Computed values

| Compound | Space group | Theory | Volume [Å³ per atom] |
|---|---|---|---|
| ordered Na$_{0.5}$Li$_{1.5}$SnO$_{3}$ | P1 | DFT (LDA) | 12.2 |